PET-OMAD-S (machine-learned potential) predicts that Mo6PtIr (Pm-3) has a bulk modulus of 274 GPa.
MACE-MPA-0 (machine-learned potential) gives WTiRh6 (P-6m2) a bulk modulus of 287 GPa.
PET-MAD-S 1.6 (machine-learned potential) predicts that cubic AgRh$_{2}$Sn (Fm$\bar{3}$m) has a bulk modulus of 140 GPa.
PET-MAD-S 1.6 (machine-learned potential) gives InAsSSe3 (P1, #1) a bulk modulus of 18 GPa.
DFT-PBEsol gives tetragonal ordered Fe$_{2}$Sb$_{0.75}$As$_{0.25}$ (I4mm) a bulk modulus of 96 GPa.
DFT-PBEsol predicts that orthorhombic CNTaTi$_{3}$ (Imm2) has a bulk modulus of 199 GPa.
MACE-MPA-0 (machine-learned potential) gives orthorhombic GaIn$_{2}$Ni$_{3}$Ti$_{3}$ (Amm2) a bulk modulus of 126 GPa.
PET-MAD-S 1.6 (machine-learned potential) gives monoclinic ordered Sr$_{2}$AsCl$_{0.5}$Br$_{0.5}$ (P2/m) a bulk modulus of 30 GPa.
PET-OMat-S (machine-learned potential) gives cubic CHf$_{3}$N$_{3}$Zr (Pm$\bar{3}$m) a bulk modulus of 248 GPa.
DFT (LDA) gives Ba3SSe2 (P-3m1) a bulk modulus of 46 GPa.
rVV10 gives trigonal Cl$_{6}$InSb (P312) a bulk modulus of 13 GPa.
DFT-PBEsol predicts that HgBe2S2Se (R3m) has a bulk modulus of 72 GPa.
SOGGA11 gives trigonal HgPbSe$_{2}$ (P3m1) a bulk modulus of 24 GPa.
DFT-PBEsol predicts that rhombohedral GaHg$_{3}$La$_{4}$ (R$\bar{3}$m) has a bulk modulus of 57 GPa.
DFT-PBEsol gives orthorhombic B$_{4}$PtTi$_{3}$ (Pmmm) a bulk modulus of 248 GPa.
MACE-MPA-0 (machine-learned potential) predicts that rhombohedral ordered Ga$_{0.2}$Al$_{0.8}$P$_{0.6}$As$_{0.4}$ (R3m) has a bulk modulus of 87 GPa.
rVV10 predicts that Hf3S2Se2Te2 (C2/m) has a bulk modulus of 30 GPa.
DFT-PBEsol predicts that tetragonal CaRuSn (P4/nmm) has a bulk modulus of 60 GPa.
DFT-PBEsol gives tetragonal CuKO$_{2}$Rb$_{2}$ (I4/mmm) a bulk modulus of 31 GPa.
DFT-PBEsol gives orthorhombic MgPd$_{5}$ (Cmmm) a bulk modulus of 168 GPa.
DFT (LDA) gives rhombohedral CsK$_{2}$RbSb$_{2}$Zn (R3m) a bulk modulus of 14 GPa.
DFT-PBEsol gives monoclinic Al$_{2}$CuISe$_{3}$ (Cm) a bulk modulus of 42 GPa.
PBEsol+D3 gives rhombohedral BN$_{4}$PSi (R3) a bulk modulus of 204 GPa.
DFT-PBEsol predicts that triclinic ordered Cd$_{0.5}$Hg$_{0.5}$C$_{2}$N$_{2}$Se$_{0.5}$S$_{1.5}$ (P1) has a bulk modulus of 4 GPa.
PET-MAD-S 1.6+D3(BJ) (machine-learned potential) gives Zn4SSe2Te (I-42m) a bulk modulus of 62 GPa.
BEEF-vdW gives monoclinic Ag$_{2}$HgS$_{3}$SeSn (Cm) a bulk modulus of 41 GPa.
DFT-PBEsol gives tetragonal BaIn$_{3}$Li (I$\bar{4}$m2) a bulk modulus of 36 GPa.
MACE-MPA-0 (machine-learned potential) gives monoclinic Br$_{5}$InK$_{2}$ (C2) a bulk modulus of 7 GPa.
DFT-PBEsol predicts that monoclinic ordered SrLaAgSe$_{1.5}$S$_{1.5}$ (Cm) has a bulk modulus of 50 GPa.
MACE-MPA-0 (machine-learned potential) predicts that tetragonal zinc orthosilicate (I$\bar{4}$2m) has a bulk modulus of 100 GPa.
DFT-PBEsol gives tetragonal AlCuIrZn (I$\bar{4}$m2) a bulk modulus of 187 GPa.
PET-OMat-S (machine-learned potential) predicts that Ni6Au3ZnCu2 (C2/m) has a bulk modulus of 168 GPa.